With GGA-PBE, we obtain for cryolite-type LuNa$_3$F$_6$ (P2$_1$/c) an electron effective mass m* of 0.56 m_0.
Calculations on Ge$_2$N$_2$O (Cmc2$_1$) (+1% isotropic strain within the (001) plane) with PW91 yield an electron effective mass m* of 0.32 m_0.
With GGA-PBE, we obtain for LiMg6InO8 (P4/mmm) (+1.5% biaxial strain in the (110) plane) an electron effective mass m* of 0.36 m_0.
Calculations on InScN$_2$ (R$\bar{3}$m) with rev-vdW-DF2 (remark: doubtful) yield an electron effective mass m* of 0.70 m_0.
Calculations on GeSi3O8 (C2) with GGA-PBEsol (remark: doubtful) yield an electron effective mass m* of 0.60 m_0.
With PBE+U, we obtain for Ti$_2$LaKO$_6$ (Amm2) (sheared by +2.4% between the [001] and [100] axes) an electron effective mass m* of 1.08 m_0.
With GGA-PBE, we obtain for Cd$_4$SeTe$_3$ (P3m1) an electron effective mass m* of 0.06 m_0.
With revTPSS, we obtain for Al$_2$Ga$_2$B$_3$As$_7$ (I$\bar{4}$m2) (+2.4% uniaxial deformation along [100]) an electron effective mass m* of 0.31 m_0.
Calculations on NaLuSSe (I4$_1$md) with GGA-PBEsol yield an electron effective mass m* of 0.36 m_0.
With GGA-PBE, we obtain for In$_3$AlO$_6$ (R3) (-1% isotropic strain within the (10$\bar{1}$0) plane) an electron effective mass m* of 0.20 m_0.
With GGA-PBE, we obtain for Ti$_2$SnSrO$_6$ (Fm$\bar{3}$m) (remark: doubtful) an electron effective mass m* of 0.63 m_0.
Calculations on Al$_3$Ga$_3$P$_5$As (Pmm2) (+1% uniaxial deformation along [100]) with GGA-PBE yield an electron effective mass m* of 0.18 m_0.
With GGA-PBE, we obtain for Al$_2$InSc$_2$N$_5$ (R$\bar{3}$m) an electron effective mass m* of 0.54 m_0.
With PW91, we obtain for CsLi3S2 (P-3m1) (-2% biaxial strain in the (0001) plane) an electron effective mass m* of 0.44 m_0.
With GGA-PBEsol, we obtain for gallia (Ga$_2$O$_3$) (Pna2$_1$) (in the Al$_2$O$_3$ lattice) an electron effective mass m* of 0.29 m_0. When Ga2O3 (β, C2/m) is measured, the electron mass is 0.28 m_e (isotropic average, n-type, optical Hall effect).
Calculations on Hf$_2$N$_2$S (P6$_3$/mmc) with RPBE yield an electron effective mass m* of 0.44 m_0.
Calculations on Zn2SSe (P3m1) with rVV10 yield an electron effective mass m* of 0.12 m_0.
Calculations on orthorhombic lead dichloride (+1.2% isotropic strain within the (010) plane) with GGA-PBEsol (remark: doubtful) yield an electron effective mass m* of 0.60 m_0.
With GGA-PBEsol, we obtain for cubic potassium aluminate an electron effective mass m* of 0.43 m_0.
With DFT-LDA, we obtain for Mg$_6$O$_5$S (P2/m) (-2.25% uniaxial deformation along [010]) an electron effective mass m* of 0.31 m_0.
With GGA-PBE, we obtain for AgAuCsCl$_3$ (Ama2) (+3.6% isotropic strain within the (001) plane) an electron effective mass m* of 0.99 m_0.
With r2SCAN+D3(BJ), we obtain for Sb$_4$S$_3$Se$_3$ (Pm) (+0.5% uniaxial deformation along [010]) an electron effective mass m* of 0.39 m_0.
With GGA-PBE, we obtain for CrWO$_6$ (Cmm2) (remark: doubtful) an electron effective mass m* of 1.02 m_0.
With GGA-PBE, we obtain for Zn$_3$SO$_2$ (Cmc2$_1$) (+1% isotropic strain within the (001) plane) an electron effective mass m* of 0.15 m_0.